Compound; Symmetry; Case; Functional; Remark; Result
4H-silicon carbide; P63mc, #186; point defect Zn_{C}, 4H phase, C h-site, charge q = 0, 2 unpaired spins, defect density 1e20 cm⁻³, isotropic average; r2SCAN + T-matrix and Boltzmann transport; "this method missed its lab check; leaves out scattering by the defect's spin or reorientation; may not be converged in the phonon mesh"; "κph at room temperature for a 20 nm phonon-boundary scattering length 21.5 W m-1 K-1; κph at room temperature for a 100 nm phonon-boundary scattering length 39.6 W m-1 K-1; κph at room temperature for a 1000 nm phonon-boundary scattering length 59.9 W m-1 K-1"
alpha-aluminum oxide; -; point defect H_{O}, charge state -1, off-site H (interstitial–vacancy-like), free-carrier scattering neglected, defect concentration 1×10²⁰ cm⁻³; HSE06 (partly with r2SCAN force constants) + T-matrix and Boltzmann transport; "the same calculation in r2SCAN missed its lab check on dopants that give free carriers; the defect's scattering is probably a little low"; "in-plane (⊥ c) lattice thermal conductivity at room temperature 28.3 W m-1 K-1; c-axis lattice thermal conductivity κL at room temperature 28.8 W m-1 K-1"
gallium nitride; -; point defect F_{i}, charge state -1, free-carrier scattering neglected, defect concentration 1 × 10²⁰ cm⁻³, directionally averaged; r2SCAN + T-matrix and Boltzmann transport; "this method missed its lab check on dopants that give free carriers; the defect's scattering is probably a little low"; lattice thermal conductivity at room temperature with defect scattering from force-constant changes only (defect mass neglected) 167 W m-1 K-1
cubic BAs; F-43m; In on B's site, neutral, 1e20 defects/cm³; PBEsol (partly with r2SCAN force constants) + T-matrix and Boltzmann transport; "the same calculation in r2SCAN missed its lab check; from a small supercell, whose images affect the defect strongly"; "κph at room temperature for a 20 nm phonon-boundary scattering length 17.6 W m-1 K-1; κph at room temperature for a 100 nm phonon-boundary scattering length 44.3 W m-1 K-1; κph at room temperature for a 1000 nm phonon-boundary scattering length 80.0 W m-1 K-1"
monoclinic hafnia; -; point defect Ta_{Hf}, charge state +1, free-carrier scattering neglected, defect concentration 1 × 10²⁰ cm⁻³, directionally averaged; HSE06 (partly with r2SCAN force constants) + T-matrix and Boltzmann transport; "the same calculation in r2SCAN missed its lab check on dopants that give free carriers; the defect's scattering is probably a little low; the change in the bonds probably reaches beyond the atoms calculated; the host's anharmonic force constants fit less well than usual"; κ_lat at room temperature with the defect modeled as a pure force-constant perturbation 12.8 W m-1 K-1
cubic boron nitride; -; V_N, charge state +3, free-carrier scattering neglected; r2SCAN + T-matrix and Boltzmann transport; "this method missed its lab check on dopants that give free carriers; the defect's scattering is probably a little low; a lower structure may have been missed; this charge state may not be the stable one"; "κL at room temperature with 1 × 10¹⁷ defects/cm³ 812 W m-1 K-1; lattice thermal conductivity (LTC) with 1 × 10^18 defects/cm^3 at room temperature 794 W m-1 K-1; κ_lat(300 K) at a defect concentration of 1×10¹⁹ cm⁻³ 663 W m-1 K-1; kph (300 K, defect conc. 1e20 cm⁻³) 333 W m-1 K-1; lattice thermal conductivity (LTC) with 1 × 10^21 defects/cm^3 at room temperature 116 W m-1 K-1"
indium nitride; -; point defect H_{i}, charge state +1, free-carrier scattering neglected, defect concentration 1 × 10²⁰ cm⁻³, directionally averaged; HSE06 (partly with r2SCAN force constants) + T-matrix and Boltzmann transport; "the same calculation in r2SCAN missed its lab check on dopants that give free carriers; the defect's scattering is probably a little low; from a small supercell, whose images affect the defect strongly; rough, as an atom is too loosely held to be harmonic"; "κph at room temperature for a 20 nm phonon-boundary scattering length 10.5 W m-1 K-1; κph at room temperature for a 100 nm phonon-boundary scattering length 23.1 W m-1 K-1; κph at room temperature for a 1000 nm phonon-boundary scattering length 43.2 W m-1 K-1"
MgO; Fm-3m; Sc on Mg's site, charge +1, no free-carrier scattering, 1e20 defects/cm³; PBEsol (partly with r2SCAN force constants) + T-matrix and Boltzmann transport; the same calculation in r2SCAN missed its lab check on dopants that give free carriers; lattice thermal conductivity at room temperature with defect scattering from the mass difference only 49.3 W m-1 K-1
C; Fd-3m; interstitial B, neutral, 1 unpaired electron, 1e20 defects/cm³; PBEsol (partly with r2SCAN force constants) + T-matrix and Boltzmann transport; "the same calculation in r2SCAN missed its lab check; leaves out scattering by the defect's spin or reorientation; from a small supercell, whose images affect the defect strongly"; lattice thermal conductivity at room temperature with defect scattering from force-constant changes only (defect mass neglected) 631 W m-1 K-1
wurtzite ZnO; P63mc; N on O's site, charge -1, no free-carrier scattering, 1e20 defects/cm³, averaged over directions; PBEsol (partly with r2SCAN force constants) + T-matrix and Boltzmann transport; "the same calculation in r2SCAN missed its lab check on dopants that give free carriers; the defect's scattering is probably a little low"; κ_lat at room temperature with the defect modeled as a pure force-constant perturbation 43.9 W m-1 K-1
zinc-blende AlP; F-43m; Sn on Al's site, charge +1, no free-carrier scattering, 1e20 defects/cm³; r2SCAN + T-matrix and Boltzmann transport; "this method missed its lab check on dopants that give free carriers; the defect's scattering is probably a little low"; κ_lat at room temperature with the defect modeled as a pure force-constant perturbation 96.7 W m-1 K-1
corundum-type gallium(III) oxide; -; point defect Ta_{Ga}, charge state +2, free-carrier scattering neglected, defect concentration 1 × 10²⁰ cm⁻³, directionally averaged; PBEsol (partly with r2SCAN force constants) + T-matrix and Boltzmann transport; "the same calculation in r2SCAN missed its lab check on dopants that give free carriers; the defect's scattering is probably a little low"; κ_lat at room temperature with the defect modeled as a pure force-constant perturbation 13.8 W m-1 K-1
β-silicon nitride; -; point defect Fe_{Si}, 1 × 10^20 defects per cm^3, each with charge -2 and 4 unpaired electrons, no scattering by free carriers, mean over crystal directions; HSE06 (partly with r2SCAN force constants) + T-matrix and Boltzmann transport; "the same calculation in r2SCAN missed its lab check on dopants that give free carriers; the defect's scattering is probably a little low; leaves out scattering by the defect's spin or reorientation; may not be converged in the phonon mesh; this method makes the pure crystal's conductivity far too high"; "κph at room temperature for a 20 nm phonon-boundary scattering length 16.1 W m-1 K-1; κph at room temperature for a 100 nm phonon-boundary scattering length 27.6 W m-1 K-1; κph at room temperature for a 1000 nm phonon-boundary scattering length 43.5 W m-1 K-1"
wurtzite AlN; P63mc; interstitial C, charge -2, no free-carrier scattering, 1e20 defects/cm³, averaged over directions; PBEsol (partly with r2SCAN force constants) + T-matrix and Boltzmann transport; "the same calculation in r2SCAN missed its lab check on dopants that give free carriers; the defect's scattering is probably a little low; from a small supercell, whose images affect the defect strongly"; lattice thermal conductivity at room temperature with defect scattering from force-constant changes only (defect mass neglected) 130 W m-1 K-1
gallium arsenide; -; point defect Zr_{Ga}, charge state +1, free-carrier scattering neglected; HSE06 (partly with r2SCAN force constants) + T-matrix and Boltzmann transport; "the same calculation in r2SCAN missed its lab check on dopants that give free carriers; the defect's scattering is probably a little low; from a small supercell, whose images affect the defect strongly"; "κL at room temperature with 1 × 10¹⁷ defects/cm³ 46.1 W m-1 K-1; lattice thermal conductivity (LTC) with 1 × 10^18 defects/cm^3 at room temperature 45.5 W m-1 K-1; κ_lat(300 K) at a defect concentration of 1×10¹⁹ cm⁻³ 40.6 W m-1 K-1; kph (300 K, defect conc. 1e20 cm⁻³) 25.3 W m-1 K-1; lattice thermal conductivity (LTC) with 1 × 10^21 defects/cm^3 at room temperature 10.1 W m-1 K-1"
aluminum arsenide; -; point defect O_{As}, charge state +1, off-center O, free-carrier scattering neglected, defect concentration 1×10²⁰ cm⁻³; r2SCAN + T-matrix and Boltzmann transport; "this method missed its lab check on dopants that give free carriers; the defect's scattering is probably a little low"; "κph at room temperature for a 20 nm phonon-boundary scattering length 6.29 W m-1 K-1; κph at room temperature for a 100 nm phonon-boundary scattering length 12.2 W m-1 K-1; κph at room temperature for a 1000 nm phonon-boundary scattering length 21.3 W m-1 K-1"
diamond cubic Si; Fd-3m; interstitial N, neutral, 1 unpaired electron, 1e20 defects/cm³; PBEsol (partly with r2SCAN force constants) + T-matrix and Boltzmann transport; "the same calculation in r2SCAN missed its lab check; leaves out scattering by the defect's spin or reorientation; from a small supercell, whose images affect the defect strongly"; lattice thermal conductivity at room temperature with defect scattering from force-constant changes only (defect mass neglected) 76.8 W m-1 K-1
indium phosphide; -; point defect C_{P}, charge state -1, free-carrier scattering neglected; r2SCAN + T-matrix and Boltzmann transport; "this method missed its lab check on dopants that give free carriers; the defect's scattering is probably a little low"; "κL at room temperature with 1 × 10¹⁷ defects/cm³ 64.2 W m-1 K-1; lattice thermal conductivity (LTC) with 1 × 10^18 defects/cm^3 at room temperature 63.7 W m-1 K-1; κ_lat(300 K) at a defect concentration of 1×10¹⁹ cm⁻³ 59.5 W m-1 K-1; kph (300 K, defect conc. 1e20 cm⁻³) 41.0 W m-1 K-1; lattice thermal conductivity (LTC) with 1 × 10^21 defects/cm^3 at room temperature 19.9 W m-1 K-1"
bixbyite In2O3; Ia-3; vacancy on In's site, S6-symmetric In site, charge -3, no free-carrier scattering, 1e20 defects/cm³; PBEsol (partly with r2SCAN force constants) + T-matrix and Boltzmann transport; "the same calculation in r2SCAN missed its lab check on dopants that give free carriers; the defect's scattering is probably a little low; a lower structure may have been missed; this charge state may not be the stable one"; "κph at room temperature for a 20 nm phonon-boundary scattering length 2.96 W m-1 K-1; κph at room temperature for a 100 nm phonon-boundary scattering length 4.41 W m-1 K-1; κph at room temperature for a 1000 nm phonon-boundary scattering length 6.84 W m-1 K-1"
zinc-blende InAs; F-43m; H on As's site, charge +2, H relaxed off the site, like an interstitial beside a vacancy, no free-carrier scattering, 1e20 defects/cm³; PBEsol (partly with r2SCAN force constants) + T-matrix and Boltzmann transport; "the same calculation in r2SCAN missed its lab check on dopants that give free carriers; the defect's scattering is probably a little low; the host's gap nearly or wholly closes in this functional"; "κph at room temperature for a 20 nm phonon-boundary scattering length 2.11 W m-1 K-1; κph at room temperature for a 100 nm phonon-boundary scattering length 3.28 W m-1 K-1; κph at room temperature for a 1000 nm phonon-boundary scattering length 4.78 W m-1 K-1"
zinc-blende GeSi; F-43m; interstitial Ni, ordered model, neutral, 1e20 defects/cm³; HSE06 (partly with r2SCAN force constants) + T-matrix and Boltzmann transport; "the same calculation in r2SCAN missed its lab check; the real, disordered material conducts heat much less well; rough, as an atom is too loosely held to be harmonic"; lattice thermal conductivity at room temperature with defect scattering from force-constant changes only (defect mass neglected) 89.3 W m-1 K-1